Calculated properties

GeSiCSn (11-20) (P3m1, no. 156) (3.7-Å-thick slab) was studied in GGA-PBE (remark: doubtful: it includes the strain energy of another functional's geometry), where its E_surf equals 0.73 J m-2.
Within r²SCAN, LuGa3 (111) (Pm-3m, no. 221) (4.8-Å-thick slab) is found to have an E_surf of 1.04 J m-2.
Within GGA-PBEsol, CoAl5 (P2/m, no. 10) (biaxial ε∥ = +2% in (001) ∥ {111}_cubic) is found to have a density of states within about 0.4 eV of the Fermi energy of 0.426 states/eV per atom.
Within LDA, wurtzite BP (10-10) (P63mc, no. 186) (8.3-Å-thick slab) is found to have an electron affinity (EA) of 4.69 eV.